DFT results

Task: estimate the HSE06 (partly with r²SCAN force constants) + T-matrix and Boltzmann transport result for a W substitutional on C (W_C) in 4H-SiC (4H structure, W relaxed to an interstitial-like position next to the vacant hexagonal carbon site, defect charge +2, excluding scattering by free carriers, mean over crystal directions) (remark: the same calculation in r2SCAN missed its lab check on dopants that give free carriers; the defect's scattering is probably a little low; rough, as it's largely extrapolated to long waves; from a small supercell, whose images affect the defect strongly).
Answer: κ_ph (T = 300 K, n_def = 1 × 10²¹ cm⁻³) 25.6 W m⁻¹ K⁻¹

Q: What does r²SCAN + T-matrix and Boltzmann transport give for interstitial Pt (Ptᵢ) in AlN (charge state 0, defect concentration 1×10²⁰ cm⁻³, orientational average) (remark: this method missed its lab check)?
A: The phonon thermal conductivity at 300 K with mean free paths limited to 20 nm by boundary scattering is 24.2 W m⁻¹ K⁻¹, the phonon thermal conductivity at 300 K with mean free paths limited to 100 nm by boundary scattering is 43.0 W m⁻¹ K⁻¹ and the phonon thermal conductivity at 300 K with mean free paths limited to 1000 nm by boundary scattering is 57.3 W m⁻¹ K⁻¹.

Q: What does HSE06 (partly with r²SCAN force constants) + T-matrix and Boltzmann transport give for an As substitutional on O (As_O) in alpha-Ga₂O₃ (1×10²⁰ cm⁻³ defects in the +5 charge state, As displaced on relaxation into an interstitial–vacancy-like pair, without phonon–carrier scattering) (remark: the same calculation in r2SCAN missed its lab check on dopants that give free carriers; the defect's scattering is probably a little low; rough, as a distortion around the defect is nearly unstable)?
A: The phonon thermal conductivity normal to the c-axis at 300 K is 7.39 W m⁻¹ K⁻¹ and the κ_L ∥ c at 300 K is 8.95 W m⁻¹ K⁻¹.